Simulation summary

orthorhombic Cs4Mg2Cd2SbAs3 (Fmm2) by DFT (LDA) => energy of mixing from Cs2MgCdAs2 and Cs2MgCdSb2 in the P-4m2 structure 9.332 meV/atom